compound & symmetry & system & functional & remark & result & measured \\
\hline
Ca2InAgTe4 & P2/m & - & DFT-r2SCAN & - & crystal density 5.579 g/cc; mean nearest-neighbour distance 3.026 Å; a 7.566 Å; unit-cell edge length b 4.426 Å; lattice constant c 7.626 Å; β (conventional cell) 108.6 ° & - \\
trigonal Al$_{3}$BN$_{2}$P$_{2}$ & P3m1, no. 156 & - & DFT-r2SCAN & - & crystal density 2.655 g/cc; mean nearest-neighbour distance 1.924 Å; a 3.498 Å; lattice constant c 10.73 Å; mean distance between the boron site and the 4 closest atoms 1.898 Å & - \\
VO & P-62m & - & DFT-r2SCAN & - & crystal density 5.702 g/cc; mean nearest-neighbour distance 1.952 Å; mean radius of the first coordination shell around the vanadium site 2.040 Å & VO (Fm-3m): density = 5.76 g/cm³ (288 to 298 K) \\
rhombohedral As$_{4}$B$_{4}$Ga$_{3}$Sb$_{3}$ & R3m, no. 160 & - & DFT-r2SCAN & - & crystal density 5.612 g/cc; mean nearest-neighbour distance 2.224 Å; a 3.312 Å; lattice constant c 85.73 Å; mean distance between the boron site and the 4 closest atoms 2.089 Å & - \\
triclinic AgCuO$_{4}$Sb$_{2}$ & P1, no. 1 & - & DFT-r2SCAN & - & crystal density 5.987 g/cc; mean nearest-neighbour distance 2.017 Å; a 4.040 Å; unit-cell edge length b 5.292 Å; lattice constant c 7.211 Å; mean distance between the antimony site and the 3 closest atoms 2.032 Å & - \\
cubic CaGeSe$_{2}$ & Fd-3m, no. 227 & - & DFT-r2SCAN & - & crystal density 4.564 g/cc; mean nearest-neighbour distance 2.889 Å; a 11.64 Å; mean distance between the selenium site and the 6 closest atoms 2.910 Å & - \\
orthorhombic AgCu$_{4}$Ga$_{2}$LiS$_{8}$ & Amm2, no. 38 & at 15 GPa & DFT-r2SCAN & - & crystal density 4.906 g/cc; mean nearest-neighbour distance 2.184 Å; shortest Cu–X distance (X in the first shell) 2.160 Å; longest Cu–neighbour distance in the first coordination sphere 2.176 Å; (V − V$_{0}$)/V$_{0}$ -14.30 % & - \\
BaAg2SnSi & I4mm, no. 107 & - & DFT-r2SCAN & - & crystal density 6.847 g/cc; mean nearest-neighbour distance 2.823 Å; a 4.700 Å; lattice constant c 10.98 Å; mean distance between the tin site and the 5 closest atoms 2.807 Å & - \\
triclinic B$_{3}$CsS$_{5}$ & P1, no. 1 & - & DFT-HSE06 & - & crystal density 2.487 g/cc; mean nearest-neighbour distance 2.008 Å; a 5.488 Å; unit-cell edge length b 6.073 Å; lattice constant c 7.137 Å; mean distance between the cesium site and the 16 closest atoms 3.950 Å & - \\
tetragonal HfSc$_{2}$Zn$_{3}$ & P4/mmm, no. 123 & - & DFT-r2SCAN & - & crystal density 7.079 g/cc; mean nearest-neighbour distance 2.864 Å; a 3.298 Å; lattice constant c 10.02 Å; mean distance between the scandium site and the 14 closest atoms 3.063 Å & - \\
monoclinic As$_{3}$N$_{5}$ & C2/c, no. 15 & - & DFT-HSE06 & - & crystal density 4.032 g/cc; mean nearest-neighbour distance 1.725 Å; a 8.802 Å; unit-cell edge length b 6.219 Å; lattice constant c 9.857 Å; β (conventional cell) 115.8 ° & - \\
monoclinic MnTe$_{4}$V$_{2}$ & Cm, no. 8 & - & DFT-PBEsol & - & crystal density 7.608 g/cc; mean nearest-neighbour distance 2.633 Å; unit-cell edge length b 3.570 Å; lattice constant c 6.551 Å; β (conventional cell) 116.1 °; mean distance between the manganese site and the 8 closest atoms 2.818 Å & - \\
tetragonal AlBNa$_{2}$Se$_{4}$ & I-4, no. 82 & - & DFT-HSE06 & - & crystal density 3.610 g/cc; mean nearest-neighbour distance 2.322 Å; a 6.444 Å; lattice constant c 8.852 Å; mean distance between the sodium site and the 4 closest atoms 2.913 Å & - \\
tetragonal Cr$_{2}$Fe$_{2}$Ni$_{3}$Pt & I4mm, no. 107 & - & DFT-PBEsol & - & crystal density 10.74 g/cc; mean nearest-neighbour distance 2.487 Å; a 3.520 Å; lattice constant c 14.64 Å; mean distance between the chromium site and the 12 closest atoms 2.516 Å & - \\
KYZnCl6 & P312 & - & DFT-PBEsol & - & crystal density 2.625 g/cc; mean nearest-neighbour distance 2.554 Å; a 6.584 Å; lattice constant c 6.845 Å; mean distance between the zinc site and the 6 closest atoms 2.461 Å & - \\
Be2HgZn2Te5 & I-4m2 & - & DFT-PBEsol & - & crystal density 6.132 g/cc; mean nearest-neighbour distance 2.559 Å; a 4.200 Å; lattice constant c 30.31 Å; mean distance between the beryllium site and the 4 closest atoms 2.483 Å & - \\
orthorhombic Ge$_{5}$In$_{2}$Sn$_{3}$Sr$_{4}$Zn$_{6}$ & Fmm2, no. 42 & - & DFT-r2SCAN & - & crystal density 6.073 g/cc; mean nearest-neighbour distance 2.778 Å; a 9.163 Å; unit-cell edge length b 9.275 Å; lattice constant c 21.77 Å; mean radius of the first coordination shell around the zinc site 2.749 Å & - \\
monoclinic C$_{4}$Cr$_{2}$TaZr & P2/m, no. 10 & - & DFT-r2SCAN & not the ground state & crystal density 8.345 g/cc; mean nearest-neighbour distance 2.156 Å; a 5.223 Å; unit-cell edge length b 3.149 Å; lattice constant c 5.470 Å; β (conventional cell) 110.3 ° & - \\
monoclinic F$_{12}$Li$_{2}$OsRu & C2, no. 5 & - & DFT-PBEsol & - & crystal density 4.657 g/cc; mean nearest-neighbour distance 1.898 Å; a 10.38 Å; unit-cell edge length b 8.469 Å; lattice constant c 4.903 Å; β (conventional cell) 118.1 ° & - \\
Ni6SiGe & P4/mmm & P4/mmm order with 67% unlike pairs & DFT-r2SCAN & - & crystal density 8.766 g/cc; mean nearest-neighbour distance 2.452 Å & - \\
GdY3Al4O12 & Pm & - & DFT-PBEsol & - & crystal density 5.905 g/cc; mean nearest-neighbour distance 1.972 Å; a 5.179 Å; unit-cell edge length b 7.381 Å; lattice constant c 5.326 Å; β (conventional cell) 90.08 ° & - \\
V5Ta3 & P4/mmm & - & DFT-r2SCAN & - & crystal density 10.93 g/cc; mean nearest-neighbour distance 2.652 Å; a 3.107 Å; lattice constant c 12.55 Å; mean distance between the tantalum site and the 8 closest atoms 2.743 Å & - \\
Si & Pm-3m & +2.25% biaxial strain in the (001) plane & DFT-PBEsol & doubtful: the k-mesh, or the interpolation on it, may be too coarse & crystal density 2.812 g/cc; mean nearest-neighbour distance 2.504 Å; shortest Si–X distance (X in the first shell) 2.504 Å; out-of-plane strain ε$_{⊥}$ for the (001) orientation -0.543 % & unstrained Si (α): density = 2.33 g/cm³ (298 K) \\
trigonal Bi$_{2}$Ge$_{2}$S$_{5}$ & P3m1, no. 156 & P3m1 order with 21% unlike pairs & r2SCAN+rVV10 & - & crystal density 5.885 g/cc; mean nearest-neighbour distance 2.675 Å; a 3.850 Å; lattice constant c 31.80 Å & - \\